Calculated properties

According to r2SCAN meta-GGA, L21 FeCo₂Si has a reflectance difference between polarizations at 633 nm of 0 points, an imaginary part of the interband dielectric function averaged over 800–2500 nm of 0.8, an average C_abs/V of a small sphere in water (λ = 700–1350 nm) of 9.0 μm² per μm³ and an average C_abs/V of a small sphere in water (λ = 400–700 nm) of 12.0 μm² per μm³.